Within linear response in r2SCAN, Ti2NbMo (Imm2) is found to have a λ_ep (r2SCAN) of 1.01.
CoTi2Zr (Cmcm) was studied in linear response in r2SCAN, where its λ_ep (r2SCAN) equals 0.99.
MnNb2 (I4/mmm) was studied in linear response in r2SCAN, where its λ_ep (r2SCAN) equals 0.26.
Ti2ScN (Cmmm) was studied in linear response in r2SCAN, where its λ_ep (r2SCAN) equals 0.40.
Within linear response in r2SCAN, AcNi2Ge (R-3m) is found to have a λ_ep (r2SCAN) of 0.34.
Within linear response in r2SCAN, PtNiSi2 (P21/m) is found to have a λ_ep (r2SCAN) of 0.43.